First-principles data

| formula | symmetry | method | remark | result |
|---|---|---|---|---|
| ScInSiGeO7 | P1 | DFT (PBE) | - | direction-averaged optical dielectric constant 3.701; zero-frequency electronic refractive index (directional average) 1.924 |
| Li8S3O | Pm-3m | DFT (PBE) | - | direction-averaged optical dielectric constant 3.787; zero-frequency electronic refractive index (directional average) 1.946; birefringence Δn (ne − no) 0.000 |
| LaYGa2O6 | R32 | DFT (PBE) | - | direction-averaged optical dielectric constant 4.828; zero-frequency electronic refractive index (directional average) 2.197; birefringence Δn (ne − no) -0.078 |
| SnGeS2Se2 | C2 | DFT (PBEsol) | - | direction-averaged optical dielectric constant 7.060; zero-frequency electronic refractive index (directional average) 2.657 |
| ordered Zn0.75Cd0.25Te | P-43m | DFT-LDA | doubtful | direction-averaged optical dielectric constant 9.305; zero-frequency electronic refractive index (directional average) 3.050 |
| ordered Zr0.5Hf0.5O2 | I41/a | DFT (PBEsol) | - | direction-averaged optical dielectric constant 5.365 |
| Be2TeSe | P-4m2 | PW91 | - | direction-averaged optical dielectric constant 6.817; zero-frequency electronic refractive index (directional average) 2.611 |
| antifluorite sodium monosulfide | Fm-3m | DFT (PBEsol) | - | direction-averaged optical dielectric constant 3.552; zero-frequency electronic refractive index (directional average) 1.885; birefringence Δn (ne − no) 0.000 |